Computed values

ScB₇N₈ (Amm2) | GFN1-xTB (tight binding) | volume 8.6 Å³ per atom
ordered SiAs₀.₅P₀.₅, sheet, -2% biaxial strain in its plane | DFT-PBEsol | ionization potential 5.53 eV